Simulation summary

Within hybrid DFT (HSE06), BaNaAlF$_6$ (#149) (at a pressure of 1.5 GPa) is found to have a calculated band-gap energy of 9.03 eV. Within DFT (LDA), MnPd$_3$ (#194) (remark: doubtful) is found to have a spin polarisation in the vicinity of the Fermi level of -0.33 %. Within PET-OMAD-S (machine-learned potential), Mg$_2$Cd$_5$S$_5$Se$_2$ (#160) is found to have a V/N of 19.8 Å³/atom. Within DFT (PBEsol), Sn$_4$Mg$_2$S$_3$Se$_3$ (#12) (at a pressure of 6 GPa) is found to have a V/N of 21.4 Å³/atom. Within DFT (PBEsol), VIn$_3$O$_6$ (#146) ((10$\bar{1}$1)-layered antiferromagnetic order) (remark: doubtful: the average over energy may be far from the value at the Fermi level itself, and can even change the other way) is found to have a DOS within ~0.4 eV of E$_F$ of 0.398 states/eV per atom. Within r2SCAN+D4, InSH (Pm) (+2% uniaxial strain along [001]) is found to have a hole effective mass m$_h$* harmonically averaged over directions of 2.533 m0. Ni3Cd4 (R-3m) was studied in optB88-vdW, where its DOS within ~0.2 eV of E$_F$ equals 0.528 states/eV per atom. Cs$_2$Cu$_2$Cd$_2$Se$_3$S (#8) (under uniaxial strain of +2.25% in the [100] direction) was studied in LMBJ (remark: doubtful), where its hole effective mass m$_h$* harmonically averaged over directions equals 2.595 m0.